Compound, Space group, Theory, "Computed E_CBM − E_VBM over the mesh k-points only (may exceed the true E_g, taken as 0 if below 0.1 eV) [eV]"
CrTi₂Li₆F₁₈, P-3m1, PBE+U, 2.08
CrCoCsF₆, C2/m, PBE+U, 2.61
K2NaVO3, P42/mnm, r²SCAN, 1.17
perovskite sodium nickel fluoride, -, r²SCAN, 3.27